r²SCAN+U+rVV10 gives CdMnWBr7 [C2221] a maximum local magnetic moment of 4.53 Bohr magnetons and a magnetic polarization J of 0.00 T.